According to DFT (PBEsol), In4GaSb3As2 (Imm2) has an energy of formation of -0.12 eV/atom.
According to GW (G₀W₀@PBEsol), Li2SnN2 (P-3m1) (+1.12% shear strain between [0001] and [1-100]) has a calculated band gap of 2.97 eV.